transition-state theory on r²SCAN+rVV10 (no better than guessing on published processes) predicts that the initial uptake of bis(ethylcyclopentadienyl)ruthenium after the inhibitor 3-hexyne (100 Pa; a layer with a one-molecule gap in each cell wherever it stays) on bare W(110) versus methylated amorphous SiO2 (a model of SiOCH), with 2.8 Si-CH3 and 1.4 OH per nm² (precursor at 10 Pa) (remark: this method missed its lab check on sticking probabilities; first steps on ideal surfaces, not a film's selectivity; one patch of a glass that a learned potential made; the slab may have a lower form; this approach missed its lab check on selectivity; uptake on SiOCH may be too high; uptake on W(110) may be too low) has a log10 of the uptake rate ratio of W(110) to SiOCH at 250 °C of 13.6 and a log10 of the uptake rate ratio of W(110) to SiOCH at 350 °C of 10.5.